HSE06-D3(BJ)//r²SCAN+rVV10 predicts that the etch step (*N)2(*NH)SiF + HF(g) + HF(g) → (*N)(*NH)SiF2 + *NH + HF(g) (HF breaking the Si-N back bond (to *N), with a second HF as the proton's relay) on β-Si₃N₄(0001) surface with 6.0 NH₂ and 6.0 NH groups per nm² (1.50 nm² supercell) (remark: not checked against measurements; a proton is already shared or passed in the adsorbed state) has a co-adsorption energy of both molecules before reaction (negative if bound) of -1.58 eV.
HSE06-D3(BJ)//r²SCAN+rVV10 with a ωB97M-V cluster correction gives the etch step (*Ge)(*GeH)GeF2 + HF(g) + HF(g) → (*Ge)GeF3 + *GeH2 + HF(g) (HF breaking the Ge-Ge chain bond, with a second HF as the proton's relay; once the site has reacted with 1 HF) on Ge(110), with one H on each top Ge atom (1.36 nm² cell) (remark: not checked against measurements) a co-adsorption energy of both molecules before reaction (negative if bound) of -0.75 eV, a reaction energy (from the separated reactants to the separated products) of 0.39 eV and a reaction energy (from the separated reactants to the adsorbed products, before desorption) of 0.04 eV.